{"formula": "C11b MoSi₂ (1̄ 1 1̄0)/(1 0 1) 56° asymmetric grain boundary", "xc": "r2SCAN meta-GGA", "remark": "not checked against measurements", "GBE [J m-2]": 2.44}
{"formula": "O guest atom in an interstitial hole of the asymmetric 70° (10 6̄ 4̄ 1)/(8 6̄ 2̄ 9̄) grain boundary of A3 (hcp) Ru", "case": "MLIP stability rank 26/137 (rank 1 most stable), solute coverage 0.99 atoms/nm²", "xc": "r2SCAN meta-GGA", "remark": "not checked against measurements", "binding energy relative to the solute's most stable bulk Ru site, negative when bound [eV]": -1.96}